DFT results

ordered Mg0.25Cd0.75 (space group Pm-3m)
functional: WC
density of states within about 0.2 eV of the Fermi level: 0.378 states/eV per atom
mean Fermi velocity: 12.41 10⁵ m/s